Computed values

| formula | space group | system | theory | remark | result |
|---|---|---|---|---|---|
| FeCo4Ni4 | I4/mmm | (001) surface, 6.9 Å film | DFT-r2SCAN | - | D(E) averaged from about 0.2 eV below to about 0.2 eV above EF 1.016 states/eV per atom; spin polarization near EF -71.78 %; largest atomic spin magnetic moment 3.275 μ_B |
| Au3InPd3Sb | Pm, no. 6 | - | DFT-PBEsol | - | D(E) averaged from about 0.4 eV below to about 0.4 eV above EF 0.421 states/eV per atom; Voigt–Reuss–Hill shear modulus 26.05 GPa; Hill-averaged Young's modulus 73.95 GPa; max. Γ phonon freq. (computed cell) 164.9 1/cm; E_mix (ref. Pd6InSb and Au6InSb, both P-6m2) -25.30 meV per atom; VRH Poisson's ratio 0.419 |
| CsCl-type CdLu | - | - | r2SCAN+SOC | - | enthalpy of formation -0.34 eV atom⁻¹ |
| Zn6SSe5 | Pmm2 | Fe substituting for Zn (site 3 of 4), 1 in 24 | DFT (LDA) | - | total spin magnetic moment of the cell 4 μ_B; largest atomic spin magnetic moment 3.449 μ_B |
| Cu2Ir4Rh | Immm, no. 71 | - | PET-OMAD-S (machine-learned potential) | - | B0 288 GPa |
| K2Au2ZrTe4 | C222 | - | SevenNet-l3i5 (machine-learned potential) | - | max. Γ phonon freq. (computed cell) 206.8 1/cm |
| AlCCo2Ru | P4/mmm, no. 123 | - | PET-OMat-S (machine-learned potential) | - | Voigt–Reuss–Hill shear modulus 125.9 GPa; Hill-averaged Young's modulus 318.2 GPa; c11 415.5 GPa; c12 117.4 GPa; c13 113.4 GPa; c33 506.9 GPa |
| BaO5PbSr2 | P-42m, no. 111 | - | DFT-r2SCAN | doubtful: the cell and its end members may not have kept one structure | E_mix (ref. Ba3PbO5 and Sr3PbO5, both P-43m) 4.540 meV per atom |
| (010) Pb5SSe2Te2 surface | C2/m, no. 12 | slab thickness = 8.8 Å | DFT-r2SCAN | - | mean nearest-neighbour distance 2.885 Å; slab thickness d between the centres of the outermost atoms 7.222 Å; shortest interatomic distance 2.745 Å |
| MgCd2S2Se | Cm | - | DFT-r2SCAN | - | B0 58 GPa |
| (100) Bi2CoLa4 surface | I4/mmm, no. 139 | slab thickness = 9.9 Å | SOGGA | doubtful: it includes the strain energy of another functional's geometry | surface formation energy 0.83 J m-2 |
| RbGaBr6 | P1 | - | DFT-HSE06 | - | theoretical largest spacing between adjacent energy levels near the Fermi level 3.464 eV; theoretical gap between the highest occupied and lowest unoccupied levels 3.464 eV |
| B4Ta3W3 | C2, no. 5 | neutral B vacancy (site 2 of 3), 30-atom simulation cell | DFT-r2SCAN | - | displacement d_max of the most displaced host atom 0.059 Å |
| Nb2Ru | - | (001) film, about 10 Å thick, with Ta for the outermost Nb | DFT (LDA) | - | D(E) averaged from about 0.2 eV below to about 0.2 eV above EF 1.394 states/eV per atom |
| C3HfNV2Zr | P2/m, no. 10 | - | OFR2 | doubtful: it includes the strain energy of another functional's geometry | E_mix (ref. Hf2V2C3N and Zr2V2C3N, both R-3m) 0.983 meV per atom |
| (110) Bi4SY5 surface | I4/m, no. 87 | slab thickness = 13.6 Å | DFT-HSE06 | - | theoretical Eg 0.00 eV |